Computed values

According to SCAN+rVV10, CuSbF6 (Fm-3m) has an E_f of -2.19 eV atom⁻¹.
At the GGA-PBEsol level, Ca2WTiO6 (C2/m) shows an E_f of -2.85 eV atom⁻¹.
At the GGA-PBEsol level, Pb3Sn3S2Se4 (P-3m1) shows an E_f of -0.49 eV atom⁻¹.
At the LAK level, RbSr2BiO5 (Immm) shows an E_f of -2.14 eV atom⁻¹.
According to MACE-MPA-0 (machine-learned potential), CrAgTe4 (P2/m) has an E_f of -0.12 eV atom⁻¹.
At the RPA@r²SCAN level, CO2 (P4_2/mnm) (started as P42/mnm) shows an E_f of -1.38 eV atom⁻¹.
According to GGA-PBEsol, Cs2La2SSe3 (P3m1) has an E_f of -1.82 eV atom⁻¹.
At the r²SCAN level, BaZrPd2Sb2 (P-3m1) shows an E_f of -0.98 eV atom⁻¹.